VCo$_3$Ga$_2$ [Cmmm]
functional: PBEsol+DMFT
largest lasting moment of a d shell in the paramagnet: 0.402 μB
largest instantaneous moment of a d shell: 1.841 μB
mass enhancement of the quasiparticles: 1.650

AgCuTe4O10 [P-1]
functional: PBEsol+DMFT
largest lasting moment of a d shell in the paramagnet: 0.835 μB
largest instantaneous moment of a d shell: 0.942 μB

Co2Al2Si [P-3m1], +1% uniaxial strain along [0001]
functional: PBEsol+DMFT
largest lasting moment of a d shell in the paramagnet: 0.111 μB
largest instantaneous moment of a d shell: 1.314 μB
mass enhancement of the quasiparticles: 1.266

CrTiSi$_3$C$_5$ [P3m1], +0.5% biaxial strain in the (0001) plane
functional: PBEsol+DMFT
largest lasting moment of a d shell in the paramagnet: 1.826 μB
largest instantaneous moment of a d shell: 2.437 μB